DFT results

1. TiSiC2(11-20) surface (No. 160), film 9.5 angstroms in thickness: DFT (PBEsol) surface formation energy 2.1 J/m^2
2. NiAl5(001) surface (No. 10), film 12.9 angstroms in thickness: r2SCAN+rVV10 (remark: doubtful: it includes the strain energy of another functional's geometry) surface formation energy 1.1 J/m^2
3. rhombohedral antimony(11-20) surface (No. 166), film 8.7 angstroms in thickness: PET-MAD-S 1.6 (machine-learned potential) surface formation energy 0.4 J/m^2
4. InGaAlSb3 (P3m1), (11-20) surface, 4.4 Å film: DFT (PBEsol) surface formation energy 0.4 J/m^2
5. Cd2ZnSeTe2(11-20) surface (No. 156), film 6.6 angstroms in thickness: PET-OMat-S (machine-learned potential) surface formation energy 0.2 J/m^2
6. ilmenite-type zinc metatitanate(0001) surface, film 18.8 angstroms in thickness: DFT (LDA) (remark: doubtful: it includes the strain energy of another functional's geometry) surface formation energy 0.7 J/m^2
7. NiAuSn2 (P-3m1), (11-20) surface, 10.4 Å film: PET-OMat-S (machine-learned potential) surface formation energy 0.8 J/m^2
8. vacancy-ordered double perovskite cesium hafnium chloride(111) surface, film 17.9 angstroms in thickness: PET-MAD-S 1.6 (machine-learned potential) surface formation energy 0.1 J/m^2
9. zinc-blende GaN (F-43m), (110) surface, 9.7 Å film: PET-OMAD-S (machine-learned potential) surface formation energy 1.9 J/m^2
10. rutile magnesium fluoride(110) surface (No. 136), film 6.5 angstroms in thickness: DFT (PBE) (remark: doubtful: it includes the strain energy of another functional's geometry) surface formation energy 0.5 J/m^2
11. ordered CdS0.2Se0.8(11-20) surface (No. 160), film 4.3 angstroms in thickness: DFT (PBE) surface formation energy 0.2 J/m^2
12. 3C-silver(001) surface, film 12.2 angstroms in thickness: DFT (PBEsol) surface formation energy 1.1 J/m^2 [observed: Ag (Fm-3m): mean surface energy 1.12 J/m² (solid at melting point)]
13. Mg5S4Se (R3m), (11-20) surface, 8.1 Å film: PET-OMAD-S+D3(BJ) (machine-learned potential) surface formation energy 0.8 J/m^2
14. ordered CdS0.6Se0.4(11-20) surface (No. 160), film 8.5 angstroms in thickness: DFT (PBE) surface formation energy 0.3 J/m^2
15. ordered TaAs0.5P0.5(010) surface (No. 44), film 8.4 angstroms in thickness: DFT (r2SCAN) (remark: doubtful: it includes the strain energy of another functional's geometry) surface formation energy 2.8 J/m^2
16. CuPt-ordered In2AsSb (R3m), (11-20) surface, 8.8 Å film: PET-MAD-S 1.6 (machine-learned potential) surface formation energy 0.5 J/m^2